At the HISS level, Pt3Cu2 (R-3m) shows a density of states within about 0.4 eV of the Fermi level of 0.519 states/eV per atom.